Calculated properties

SnC (tin carbide) [Imm2]
functional: DFT-PBEsol
remark: without LO-TO splitting
maximum zone-center phonon frequency (no LO-TO splitting): 1101 cm^-1